Calculated properties

monoclinic (P21/c) HfO2 with La on 6.25% of the cation sites and F on 3.12% of the anion sites, stress-free, one quasi-random Hf30La2O62F2 cell by r²SCAN (remark: not checked against measurements) -> relative energy with respect to the ferroelectric Pca2_1 phase -41.6 meV per formula unit
Sc + Tc system (two neutral atoms in free space), lowest state identified, atoms colliding head-on, vs. initial relative kinetic energy by scalar-relativistic CCSD(T) (remark: not checked against measurements) -> classical turning point at 3 eV 1.551 Å, classical turning point at 10 eV 1.413 Å, classical turning point at 30 eV 1.239 Å, classical turning point at 100 eV 1.009 Å, classical turning point at 300 eV 0.801 Å, classical turning point at 1000 eV 0.579 Å
gaseous WCl4, name: tungsten tetrachloride by ωB97M-V//ωB97X-D3(BJ) -> W 5d character of the vertically ionized orbital 62 %, Cl 3p character of the vertically ionized orbital 34 %, RMS radius of the vertically ionized orbital 1.7 Å
gas-phase dissociation Si(CH2Ph)F3 → SiF3 + CH2Ph by B2GP-PLYP-D3(BJ)//ωB97X-D3(BJ) (remark: not checked against measurements; spin-contaminated) -> energy required to break the bond at T = 0 K 3.84 eV
low-density a-InGaZnO₄ model with ρ = 5.24 g·cm⁻³, Ga atom (neighbours O at 1.84, 1.87 and 1.96 Å; nearest metal Ga at 3.03 Å; 1.75 Å from the defect) with the most spin in its sphere at an O vacancy (charge +1; the missing O was bonded to 2 Ga and 1 Zn; nearest metals Ga at 1.8 Å, Zn at 2.1 Å, Ga at 2.7 Å, Zn at 3.1 Å and Zn at 3.6 Å) by LAK on r²SCAN geometries (remark: a learned potential made the glass; this form is never the stable one in HSE06) -> integrated s spin density within the atom's PAW sphere 0.140 electrons, p-electron spin moment of the atom within its PAW sphere 0.115 electrons, n_d↑ − n_d↓ in the atom's PAW sphere 0.000 electrons
zinc-blende Si₀.₅Ge₀.₅, Brᵢ diffusion, an ordered alloy, path: the lowest for long-range travel, charge -1 by r²SCAN (remark: a rival form or path lies close; not checked against measurements) -> ΔP_min, lowest principal value of the transition-state elastic dipole tensor less the orientational average of the ground-state one (P > 0 for expansion) -7.2 eV, intermediate principal component of the activation elastic dipole, saddle point minus orientation-averaged ground state (positive if it expands the crystal) 1.1 eV, highest principal value of the activation elastic dipole tensor (saddle point minus orientation-averaged ground state, positive for expansion) 9.3 eV
gas-phase reaction BMeCl2 → BCl2 + Me by a collision-limit estimate on CCSD(T)//PBE0-D3(BJ) (remark: not checked against measurements) -> upper-bound log10 k(p→∞) at 200 °C, with k in s⁻¹ -30.0, upper-bound log10 k(p→∞) at 300 °C, with k in s⁻¹ -21.6, upper-bound log10 k(p→∞) at 400 °C, with k in s⁻¹ -15.6
TiN(111), with a full layer of O in the places of the next N, and H on one O in three, bis(cyclopentadienyl)ruthenium adsorbed, 0.93 nm² cell by transition-state theory on r²SCAN+rVV10 (remark: not checked against measurements) -> Arrhenius activation energy of molecular desorption at 250 °C 0.84 eV, log10 of the pre-exponential for desorption of the adsorbed molecule without reaction, in s⁻¹, at 250 °C 16.6, log10(k_des/s⁻¹) for molecular desorption at 150 °C 6.6, log10(k_des/s⁻¹) for molecular desorption at 250 °C 8.5, log10(k_des/s⁻¹) for molecular desorption at 350 °C 9.8, log10(k_des/s⁻¹) for molecular desorption at 450 °C 10.7
an O vacancy with added H near the interface of amorphous Al2O3 on amorphous InGa3Zn2O8, 5.2 Å into the amorphous Al2O3 from interface 1 by HSE06 (remark: one site in one model; the passivant doesn't stay bonded at the defect) -> spin-only total magnetic moment of the supercell, charge state +2 1 μB, d_min of the H atom (bond to O, q = +2) 0.969 Å, IAO charge on the hydrogen atom (q = +2) 0.41 e, maximum on-site spin moment from Hirshfeld partitioning, on Al, charge state +2 0.36 μB
clean Cu(111), C atom (bonded to 2 H, N and C) of intact adsorbed BuNH2, surface concentration Γ = 1.14 nm⁻² by PBEsol ΔSCF on r²SCAN+rVV10 geometries (remark: not checked against measurements; the hole is probably overscreened in this small cell) -> core-level C 1s binding-energy shift (relative to C bonded to 2 H, N and C in gaseous BuNH2, after adding the adsorbate-free surface's work function) -0.49 eV
gas-phase reaction Fe(triaz)2 → Fe(triaz) + triaz, triaz: 1,3-diisopropyltriazenido by a collision-limit estimate on ωB97M(2)//PBE0-D3(BJ) (remark: not checked against measurements; a ground state's spin is unsure) -> upper-bound log10 k(p→∞) at 200 °C, with k in s⁻¹ -26.0, upper-bound log10 k(p→∞) at 300 °C, with k in s⁻¹ -18.0, upper-bound log10 k(p→∞) at 400 °C, with k in s⁻¹ -12.3
In-Ga-Zn oxide (amorphous, 1:3:6 metal atomic ratio), Zn atom (neighbours O at 1.96, 1.98, 2.01 and 2.05 Å; nearest metal Zn at 3.05 Å; 2.05 Å from the defect) at an O vacancy (charge +2; the missing O was bonded to 1 Ga and 3 Zn; nearest metals Zn at 2.1 Å, Zn at 2.4 Å, Ga at 2.5 Å, Ga at 2.9 Å and Zn at 3.2 Å) by r²SCAN (remark: such values missed their lab check; a learned potential made the glass; the structure isn't a minimum in HSE06; includes a lasting rearrangement of the glass; the sign means little, as η is near 1) -> QCC C_Q for Zn-67 -12.5 MHz, EFG asymmetry parameter η 0.99
anatase TiO2 in I41/amd, F on O's site next to Y on Ti's site, charge 0, atom: F with 2 Ti at 2.15 to 2.17 Å, 1 Y at 2.25 Å and 6 O at 2.67 to 2.73 Å, part of the defect by r²SCAN ΔSCF (remark: such values missed their lab check, which had only other elements) -> F 1s XPS chemical shift vs. F on the O site (q = +1) -0.37 eV, initial-state contribution to the F 1s core-level shift relative to substitutional F on the O site in charge state +1 -0.47 eV, F 1s XPS shift due to final-state effects (referenced to fluorine substituting for oxygen in the +1 charge state) 0.10 eV
interstitial In atom in borosilicate glass with a B:Si ratio of 4:15, net charge +1, mean of the cells by DD-PBE0 on r²SCAN geometries (remark: not checked against measurements; the glass is a bond-switching model) -> effective migration barrier over 10 Å, measured from the lowest site 0.79 eV
gas-phase reaction Rh(hfac)(C2H4)2 → Rh(C2H4)2 + hfac, hfac: hexafluoroacetylacetonato by r²SCAN-D4//PBE0-D3(BJ) (remark: not checked against measurements) -> bond dissociation enthalpy at 298 K 410.6 kJ/mol
In-Ga-Zn oxide (amorphous, 3:1:2 metal atomic ratio), Zn atom (bonded to 4 O; 3.69 Å from the defect) at an O vacancy holding one H (charge +1; as H on metal; the missing O was bonded to 4 In; nearest metals In at 2.1 Å, In at 2.3 Å, In at 2.3 Å, In at 2.5 Å and Ga at 3.5 Å) by LAK on r²SCAN geometries (remark: such values missed their lab check; a learned potential made the glass; the sign means little, as η is near 1) -> QCC C_Q for Zn-67 17.1 MHz